First-principles data

titanium germanide (TiGe) in F-43m, #216 by MACE-MPA-0 (machine-learned potential) (remark: without LO-TO splitting) → highest Γ-point phonon frequency 227 1/cm
intermetallic MnFeCoNi in Cmmm, #65, at 1.5 GPa by DFT-LDA → lattice constant a 6.959 Å, b-axis lattice constant 9.529 Å, length of lattice vector c 2.374 Å, crystallographic density D_x 9.639 g/cm3, average nearest-neighbor distance ⟨d_NN⟩ 2.360 Å, average nearest-neighbor distance at the 12-coordinate Co site 2.400 Å